Measurements on unstrained WO3 (P21/c) find a band gap of 2.7 eV (indirect). WO3 [P-421m] (+2.4% biaxial strain in the (001) plane) was studied in HSE06@PBE, where its calculated E_g equals 3.16 eV. SnReSe4 [P-6m2] (-0.8% biaxial strain in the (0001) plane) was studied in PBE, where its calculated E_g equals 0.00 eV. In the lab, LiTaO3 (R3c) shows a band gap of 4.7 eV. ferroelectric lithium tantalate was studied in GW (G0W0 from PBE), where its calculated E_g equals 5.40 eV. Within PBEsol, InAl3Sb4 [Amm2] (+2% uniaxial strain along [001]) is found to have a calculated E_g of 0.51 eV.